Computed values

At the DFT-r2SCAN level, α-TiY2O5 shows a percentage lattice strain Δa/a at 1% volume dilatation of 0.42, a percentage b-axis strain at 1% volumetric strain of 0.28 and a percent change in lattice parameter c per 1% change in volume of 0.30.
At the DFT-r2SCAN level, BaTiO3 in Amm2 shows a percentage lattice strain Δa/a at 1% volume dilatation of 0.07, a percentage b-axis strain at 1% volumetric strain of 0.42 and a percent change in lattice parameter c per 1% change in volume of 0.51.